Computed values

crystal, system, functional, remark, result
a 5-layer stack of H-MoTe2 in AbA CaC AbA BcB CaC stacking, "sites lettered from the bottom, anions in capitals", optB86b-vdW, not checked against measurements; sensitive to the choice of valence shells, interlayer binding energy per van der Waals gap 24.93 meV/Å^2
bilayer of PtSSe (Se-Pt-S from the bottom) on GaS sliding from AbbA BcA to AbbA CaB stacking, "stacking written from the bottom layer up, anion sites capitalized, lattice mismatch fully accommodated by strain", optB86b-vdW, not checked against measurements; sensitive to the choice of valence shells, interlayer binding energy (in AbbA CaB stacking) 19.98 meV/Å²; barrier for layer sliding away from the AbbA CaB registry 18.76 meV per unit cell; sliding barrier per area (out of AbbA CaB stacking) 1.664 meV/Å²; barrier to slide out of AbbA BcA stacking 12.16 meV per unit cell; peak interlayer shear stress (out of AbbA CaB stacking) 380 MPa
bilayer of BiTeI (Te-Bi-I from the bottom) on BiTeI (I-Bi-Te from the bottom) sliding from AcB CbA to AcB AcB stacking, "stacking listed bottom to top, anions in uppercase", LDA, not checked against measurements; the LDA lacks long-range dispersion, interlayer binding energy (in AcB AcB stacking) 15.24 meV/Å²
a bilayer of WSiGeN4 (N-Si-N-W-N-Ge-N from the bottom) on WSi2N4 sliding from AbBcBbA BaAcAaB to AbBcBbA CbBaBbC stacking, "sites lettered from the bottom, anions in capitals, strained to a common lattice", r2SCAN+rVV10, not checked against measurements, interlayer binding energy (in AbBcBbA BaAcAaB stacking) 30.23 meV/Å²; sliding barrier (out of AbBcBbA BaAcAaB stacking) 45.44 meV per unit cell; sliding barrier per area (out of AbBcBbA BaAcAaB stacking) 6.159 meV/Å²; sliding barrier (out of AbBcBbA CbBaBbC stacking) 0.59 meV per unit cell; peak interlayer shear stress (out of AbBcBbA BaAcAaB stacking) 1289 MPa
a 6-layer stack of MoS2 in AbA BcB AbA BcB CaC AbA stacking, "sites lettered from the bottom, anions in capitals", LDA, not checked against measurements; the LDA lacks long-range dispersion, interlayer binding energy per van der Waals gap 12.56 meV/Å^2
"In₂SeTe (GaSe structure) bilayer, layers ordered Se-In-In-Te then Te-In-In-Se going up, under AbbA BccB → AbbA CaaC sliding", "stacking listed bottom to top, anions in uppercase", rev-vdW-DF2, not checked against measurements; sensitive to the choice of valence shells, interlayer binding energy Eb 16.24 meV/Å^2; interlayer sliding barrier 22.07 meV per unit cell; areal sliding energy barrier 1.456 meV/Å^2; τ_max for interlayer sliding 304 MPa
a bilayer of GaSe-type Ga2SSe (S-Ga-Ga-Se from the bottom) on GaSe-type Ga2SSe (Se-Ga-Ga-S from the bottom) sliding from AbbA BccB to AbbA CaaC stacking, "sites lettered from the bottom, anions in capitals", LDA, not checked against measurements; the LDA lacks long-range dispersion, interlayer binding energy Eb 8.70 meV/Å^2
"stack of α-In2Se3-type Ga2Se3 (fourfold side up), α-In2Se3-type Ga2Se3 (fourfold side up) and α-In2Se3-type Ga2Se3 (fourfold side down) (bottom to top) in AcBbA BaCcB CaAbC stacking", "stacking listed bottom to top, anions in uppercase", rev-vdW-DF2, "not checked against measurements; rough, as the gap is nearly or fully closed; sensitive to the choice of valence shells", interlayer binding energy per van der Waals gap 16.20 meV/Å^2
a bilayer of HfSSe (Se-Hf-S from the bottom) on GaSe sliding from AbbA BcA to AbbA CaB stacking, "sites lettered from the bottom, anions in capitals, strained to a common lattice", rev-vdW-DF2, not checked against measurements; sensitive to the choice of valence shells, interlayer binding energy (in AbbA BcA stacking) 17.50 meV/Å²; barrier to slide out of AbbA BcA stacking 19.94 meV per unit cell; sliding barrier per area (out of AbbA BcA stacking) 1.657 meV/Å²; barrier for layer sliding away from the AbbA CaB registry 8.00 meV per unit cell; peak interlayer shear stress (out of AbbA BcA stacking) 343 MPa
SnSe₂/Al₂Se₃ heterobilayer with polar α-In₂Se₃-type Al₂Se₃, "1×1 top layer, 1×1 polar bottom layer strained to fit, its intrinsic dipole pointing to SnSe₂ above its fourfold side", r2SCAN+rVV10, "not checked against measurements; rough, as the gap is nearly or fully closed", "interlayer binding energy Eb 15.26 meV/Å^2; vertical distance between the nearest atomic planes of adjacent layers 3.240 angstrom; out-of-plane electrostatic potential difference Δφ, vacuum above minus below 1.740 V; interfacial electron transfer from the polar layer to the SnSe₂ layer 4.36 ×10¹² cm⁻²"
SnS₂ monolayer on a polar single-layer CuGaP₂Se₆ substrate, "√3×√3 SnS₂ on the Cu-free side of the 1×1 polar layer, rotated 30°, polar layer strained to match and polarized away from the interface", rev-vdW-DF2, not checked against measurements; sensitive to the choice of valence shells, interlayer binding energy Eb 17.64 meV/Å^2; vertical distance between the nearest atomic planes of adjacent layers 3.050 angstrom
5-layer stack of BN in Ab Bc Ab Ca Ab stacking, "stacking listed bottom to top, anions in uppercase", optB86b-vdW, not checked against measurements; this method probably binds layers somewhat too strongly, interlayer binding energy per van der Waals gap 25.54 meV/Å^2
"HfSSe-on-HfSe₂ bilayer, with the HfSSe layer ordered S-Hf-Se upward, going from AbC AbC to AbC BcA stacking by sliding", "stacking written from the bottom layer up, anion sites capitalized, lattice mismatch fully accommodated by strain", r2SCAN+rVV10, not checked against measurements, interlayer binding energy in AbC AbC stacking 17.28 meV/Å^2; barrier to interlayer sliding from the AbC AbC stacking order 26.00 meV per unit cell; sliding barrier per area out of AbC AbC stacking 2.174 meV/Å^2; sliding energy barrier from AbC BcA stacking 4.64 meV per unit cell; peak sliding shear stress from the AbC AbC stacking configuration 420 MPa
parallel bilayer of GaSe-type AlSe on HfSe2 sliding from AbC AbbA to AbC BccB stacking, "stacking written from the bottom layer up, anion sites capitalized, lattice mismatch fully accommodated by strain", optB86b-vdW, not checked against measurements; sensitive to the choice of valence shells, interlayer binding energy (in AbC AbbA stacking) 20.85 meV/Å²; sliding barrier per unit cell out of AbC AbbA stacking 22.99 meV per unit cell; interlayer sliding barrier per unit area leaving AbC AbbA stacking 1.898 meV/Å^2; interlayer sliding barrier for sliding away from AbC BccB stacking 6.75 meV per unit cell; peak interlayer shear stress (out of AbC AbbA stacking) 387 MPa
bilayer of H-MoSeTe (Te-Mo-Se from the bottom) on H-MoSeTe (Se-Mo-Te from the bottom) sliding from AbA BcB to AbA CaC stacking, "stacking listed bottom to top, anions in uppercase", optB86b-vdW, not checked against measurements; sensitive to the choice of valence shells, interlayer binding energy Eb 24.28 meV/Å^2; interlayer sliding barrier 17.27 meV per unit cell; areal sliding energy barrier 1.720 meV/Å^2; τ_max for interlayer sliding 442 MPa
antiparallel bilayer CaI₂ sliding from AbC AcB to AbC BaC stacking, "stacking listed bottom to top, anions in uppercase", rev-vdW-DF2, not checked against measurements; sensitive to the choice of valence shells, interlayer binding energy Eb 10.91 meV/Å^2; interlayer sliding barrier 16.66 meV per unit cell; areal sliding energy barrier 0.967 meV/Å^2; τ_max for interlayer sliding 191 MPa